ordered InP0.75As0.25(11-20) surface (R3m), 8.4 Å slab | PBEsol | electron affinity 4.00 eV
In3NAsSb(010) surface (Cm), 6.1 Å slab | LDA | ionization potential 4.97 eV
ErCoSi2 (Cmcm) | HSE06 | density of states within about 0.2 eV of the Fermi level 0.341 states/eV per atom | spin polarisation near the Fermi level -2.99 % | largest spin moment on one atom 3.025 μB
ordered Cs0.5Rb0.5Au (Amm2) | PBEsol | bulk modulus 16 GPa
ScF3 (R-3c), neutral fluorine-site vacancy (V_F), supercell of 32 atoms | HSE06 (remark: doubtful: a hybrid seldom loses a moment, so this one has probably kept a false state from its start) | calculated widest gap near the Fermi level 7.514 eV | calculated gap between filled and empty levels 0.000 eV | net spin moment of the cell 0.000 μB | largest spin moment on one atom 0.000 μB
Nb4O5 (P42/nmc), lutetium on the niobium site (Lu_Nb), 1/16 substitution | r²SCAN+SOC | density of states within about 0.4 eV of the Fermi level 0.278 states/eV per atom
V4GaGeC2 (P-6m2) | r2SCAN | volume 11.8 Å³ per atom
V5Al3(100) surface (I-4m2), 9.2 Å slab | HSEsol | density of states within about 0.2 eV of the Fermi level 0.503 states/eV per atom